r²SCAN predicts that Ga8ZnPt6Ge3 (P-4m2, no. 115) has a hyperbolic window width ΔE of 0.00 eV, a chroma C* of 17, a L* colour parameter of 83, a CIE a* of 5, a b* component in CIE L*a*b* color space of 17 and a lowest of the three principal plasma energies of 5.39 eV.

r²SCAN predicts that Ru3VC (Pm-3m, no. 221) has a maximum magnetic moment on an individual atom of 1.67 μ_B, a saturation magnetic polarisation J_s of 0.15 T, a magnitude of the spin polarisation P at the Fermi energy of 69 % and an E(lowest non-FM order) − E(FM) of 17 meV per magnetic atom.

r²SCAN predicts that Ti2MoB4 (Imm2) has a formation enthalpy of -1.0 eV per atom.

HSE06 predicts that Sn2TeI2 (R-3m, no. 166) has a calculated smallest valence-to-conduction band separation at the same k-point of 1.24 eV.